Calculated properties

crystal & space group & theory & electronic density of states near the Fermi level (within about 0.4 eV) [states/eV per atom] \\
\hline
WGe$_5$C$_6$ & C222 & AM05 & 0.323 \\